r2SCAN+rVV10 gives Zr3N2 (No. 70) a V/N of 14.5 A^3/atom.